Q: What does r²SCAN give for Ca3AlO in Pm-3m?
A: The lattice parameter a is 4.824 angstrom, the ρ is 2.414 g/cm3, the average distance from each atom to its closest neighbor is 2.612 angstrom, the minimum first-shell distance around O is 2.412 angstrom and the longest O bond length in the first coordination shell is 2.412 angstrom.